Simulation summary

According to r2SCAN meta-GGA, Ti in place of Si at the coincidence phase boundary where Si-terminated CoSi2(111) meets Si-terminated 3C-SiC(111) (most stable solute position, Γ = 1/1.10 atoms/nm², 9:13 interface supercell, twisted by 13.9°, SiC lattice strained 1.5% and 1.5%) (remark: an idealized interface, with no sites tried inside the SiC) has a r_min(Ti–Co) measured from the solute of 2.38 Å, a r_min(Ti–Si) measured from the solute of 2.60 Å, a Bader partial charge of the Ti impurity atom of 1.42 e and a Voronoi volume of the Ti solute of 13.9 Å^3.